DFT results

A silicon antisite on the carbon site next to vanadium substituting for silicon in 4H-SiC (P6₃mc) (most stable configuration of each charge state) was studied in DD-r2SCAN (remark: not checked against measurements), where its relaxation volume in charge state +1 with the Fermi level at the valence band maximum equals 15.0 Å³, its trace of the relaxation volume tensor for q = +1, EF at the CBM equals 15.5 Å³, its change in formation energy per unit tensile biaxial strain in the (001) plane for charge state +1 with the Fermi level at the valence band maximum equals -573 meV/% and its slope of defect formation energy vs. tensile strain, uniaxial stress along [100], charge +1, Fermi level at the valence band edge equals -229 meV/%.